| Formula | Symmetry | Method | Calculated lowest direct bandgap [eV] | Orientationally averaged effective hole mass (harmonic average) [m_e] |
|---|---|---|---|---|
| cubic Be3MgSe4 | P-43m, no. 215 | HSE06 | 3.633 | 0.433 |